{"compound": "SiO2 (amorphous, surface OH: 4.1 nm⁻²)", "system": "band of the bend of OH bonded to Si (the 2nd highest in wavenumber of 3 such; one mode per cell) at the reacting site after the step O-H* + O-MoOCl3* → (O)2MoOCl2* + HCl (earlier: MoOCl4 binds at O-H and loses Cl as HCl), 1.5 nm² cell", "method": "PBEsol", "remark": "such values missed their lab check in r2SCAN+rVV10; one small patch, and a learned potential made the glass; another conformer than in r2SCAN+rVV10; the product may have lower forms", "harmonic frequency ω [cm^-1]": 922}
{"compound": "dimerized Si(100)-(2×1) slab with one Si–OH and one Si–H bond per dimer (all Si–OH on the same side of the row)", "system": "band of the Si-O stretch of OH bonded to Si (mixed with the motion of the slab's own bonds; 4 modes per cell), 1.2 nm² cell", "method": "r2SCAN+rVV10", "intensity-weighted average harmonic wavenumber [cm^-1]": 829, "harmonic vibrational frequency upon H-to-D isotopic substitution [cm^-1]": 837}